Computed values

Crystal  Space group  Theory  Result
Ni<sub>6</sub>O<sub>7</sub>  P-1, #2  r2SCAN+U  compression modulus 176 GPa
OScY<sub>2</sub>Zn  P4/mmm, #123  r2SCAN meta-GGA  shear modulus G 64.3 GPa; E 156 GPa; negative ratio of transverse to axial strain 0.22; density 5.20 g cm⁻³; bulk modulus (K) 91.3 GPa; Ranganathan–Ostoja-Starzewski anisotropy index 0.09
CuScZn<sub>2</sub>  Fm-3m, #225  r2SCAN meta-GGA  interband ε<sub>2</sub> at 3 eV 8.9; interband ε<sub>2</sub> at 5 eV 11
C<sub>3</sub>GaTi<sub>4</sub> MAX phase  -  r2SCAN meta-GGA  σ<sub>abs</sub>/V for a small spherical nanoparticle in water at λ = 400–700 nm 13 μm²/μm³; σ<sub>abs</sub>/V for a small spherical nanoparticle in water at λ = 700–1350 nm 4.3 μm²/μm³
Cl<sub>4</sub>OPu  I4/m, #87  r2SCAN+rVV10  electron band mass 7.50 m_0
BaSn2O3  C2/m  r2SCAN+rVV10 shifted to the HSE06 gap  calculated optical absorption onset relative to E<sub>g</sub> 0.92 eV; photon energy at which the direct absorption coefficient reaches 10 μm⁻¹ 2.39 eV; coefficient of direct absorption for 589 nm light 1.8 per μm; theoretical maximum power conversion efficiency of a 0.5 μm thick solar cell from direct absorption 12.5 %
antiperovskite Mn3CuN  Pm-3m  r2SCAN meta-GGA  shortest Mn–N distance 1.97 Å; shortest Mn–Cu distance 2.78 Å
B<sub>2</sub>Co<sub>3</sub>Tb  P6/mmm, #191  r2SCAN meta-GGA  average Bader volume of Tb 14.3 Å^3; average Bader volume of Co 11.1 Å^3; average Bader volume of B 8.4 Å^3
lithium barium orthophosphate (LiBaPO<sub>4</sub>)  P6<sub>3</sub>, #173  r2SCAN meta-GGA  r2SCAN-calculated gap in the absence of spin-orbit effects 5.33 eV
AuNi<sub>2</sub>Se<sub>4</sub>  P-1, #2  r2SCAN meta-GGA  shortest Ni–Se distance 2.30 Å; shortest Au–Se distance 2.53 Å
AsFeZr  I4/mmm, #139  r2SCAN meta-GGA  bare Drude plasma energy 3.44 eV; minimum unscreened plasma energy over polarizations 3.21 eV; position of the lowest plasmon resonance 18.83 eV; solar-weighted absorptance of an optically thick sample 47 %; T<sub>vis</sub> of a 10 nm film 23 %; width of the hyperbolic frequency range 0.00 eV
potassium dibromotetranitroplatinate(IV) (K<sub>2</sub>Pt(NO<sub>2</sub>)<sub>4</sub>Br<sub>2</sub>)  P2<sub>1</sub>/c, #14  r2SCAN meta-GGA  ΔE<sub>f</sub> -0.72 eV per atom
Y3Au2In  P4/mmm  r2SCAN meta-GGA  450 nm reflectance 48 %; 550 nm reflectance 48 %; 633 nm reflectance 51 %; 650 nm reflectance 52 %
GdNi<sub>2</sub>O<sub>4</sub>  C2/c, #15  r2SCAN+U  5d-projected electron count per Gd site in the occupied bands 1.2; centre of gravity of the occupied Gd 5d states with respect to the top of the valence band -3.42 eV; 4f-projected electron count per Gd site in the occupied bands 7.1; centre of gravity of the occupied Gd 4f states with respect to the top of the valence band -2.81 eV; 3d-projected electron count per Ni site in the occupied bands 8.1; centre of gravity of the occupied Ni 3d states with respect to the top of the valence band -3.55 eV
FeIr  C2/m, #12  r2SCAN meta-GGA  d(log moment)/d(log volume) 0.73; bulk modulus (K) 240 GPa
Cs3Y2PaSe6  C2/m  r2SCAN+rVV10  PDOS(E<sub>F</sub>) of yttrium 4d orbitals per eV per atom of Y 0.84; PDOS(E<sub>F</sub>) of protactinium 6d orbitals per eV per atom of Pa 0.59; PDOS(E<sub>F</sub>) of protactinium 5f orbitals per eV per atom of Pa 2.56; PDOS(E<sub>F</sub>) of selenium 4p orbitals per eV per atom of Se 0.054